Computed values

Formula & Symmetry & Functional & Remark & Average ε$_{∞}$ & Orientationally averaged refractive index in the long-wavelength limit \\
\hline
Sc$_{2}$Ge$_{2}$O$_{5}$ & No. 164 & SG4 & doubtful & 8.160 & 2.857 \\